Computed values

Formula; Space group; System; Theory; Remark; Result
2H-phase MoS2 (P63/mmc) with 2.08% As-for-S substitution (dopant concentration 7.7×10²⁰ cm⁻³); -; bulk layered crystal, periodic array of neutral dopants, at the undoped r2SCAN+rVV10 lattice, no spin-orbit coupling; HSE06 on r2SCAN+rVV10 geometries; not checked against measurements; "EV(doped) − EV(undoped) with the host cores aligned 0.144 eV; band-unfolding weight of the VBM state 96 %; arsenic character of the valence band edge 2.4 %; CBM shift upon doping, with host-core alignment 0.019 eV; unfolded spectral weight of the conduction band minimum 98 %; As share of the CB edge 0.2 %"
the gas-phase dissociation POCl3 → PCl3 + O; -; -; r2SCAN-D4//ωB97X-D3(BJ); not checked against measurements; bond cleavage energy at 0 K 5.34 eV
clean W(110) surface; -; "bis(ethylcyclopentadienyl)ruthenium adsorbed on a full inhibitor layer of acetic acid (bound by AcOH → C2H3O2* + ½ H2; 7.4 per nm²), 1.48 nm² cell, gas at 10 Pa"; transition-state theory on rev-vdW-DF2//r2SCAN+rVV10; "not checked against measurements; with estimated vibrations"; log10 of the equilibrium fractional coverage of the molecular (non-dissociated) precursor state at 250 °C, ignoring its reactions -10.3
1.0×10²¹ cm⁻³ Ga-doped SiC (polytype 4H, P63mc, Si-site dopant fraction 2.08%); -; periodic array of neutral dopants, site beside 4 C (hexagonal), at the undoped r2SCAN lattice, site symmetry 3m, no spin-orbit coupling; TASK on r2SCAN geometries; "not checked against measurements; another form is close in energy, and other methods may prefer it"; free-hole density normalized to the dopant density (p/N_dop) 1
one K atom adsorbed on freestanding graphene with an SW defect; -; where it lands; r2SCAN+rVV10; this method missed its lab check; out-of-plane distance from the centre plane of the sheet 2.49 angstrom
Ca2Pt2Cd; Immm; r2SCAN structure, axes a < b < c; LAK + Boltzmann transport with a constant mean free path; the same calculation in r2SCAN missed its lab check; "effective carrier density derived from the magnitude of the averaged Hall coefficient at 295 K 4.28 ×10²² cm⁻³; μH/λ at 295 K (mean free path λ in nm) 0.993 cm² V⁻¹ s⁻¹"
F_i in a-In-Zn-O (In:Zn = 1:3); -; at a site where it rests at charge -1 as a fluoride ion, with F bonded to Zn at 2.04 Å, Zn at 2.09 Å, Zn at 2.26 Å, Fermi level at the conduction band minimum, against ½F2; HISS; "a learned potential made the glass; not checked against measurements; one site in one model"; charged-state formation energy (q = -1) -3.58 eV
hexagonal Ru; P63/mmc; hop of a single Si impurity into an adjacent Ru vacancy, 2.7 Å jump with fractional vector 1, 1, 0; RPBE; not checked against measurements; energy barrier Eb 0.49 eV